First-principles data

C<sub>6</sub>H<sub>16</sub>Cu<sub>2</sub>N<sub>2</sub>O<sub>12</sub> (No. 2) (at 1.5 GPa) was studied in HSE06+D3(BJ), where its calculated minimum direct energy gap equals 0.728 eV. the Rh-Co-Bi compound Rh<sub>2</sub>CoBi (No. 139) was studied in HSE06 hybrid DFT (remark: doubtful: it relaxed to a cell whose proportions differ from the given one's by over 8%), where its electronic density of states near the Fermi level (within about 0.2 eV) equals 0.272 states/eV per atom, its near-E<sub>F</sub> spin polarization equals 5.66 % and its largest local magnetic moment (spin contribution) equals 2.382 μ_B. Within MS-PBEl, vacancy-ordered double perovskite Rb2PtCl6 (Fm-3m) (-0.5% biaxial strain in the (001) plane) (remark: doubtful) is found to have an electron effective mass of 0.78 m_0. Within PET-OMat-S+D3(BJ) (machine-learned potential), C12H8AuN5O3 (C2) ((001) biaxial strain, ε = -0.75%) is found to have an E<sub>strained</sub> − E<sub>unstrained</sub> of 0.204 meV per atom and a mean biaxial stress (tension positive) of -0.303 GPa.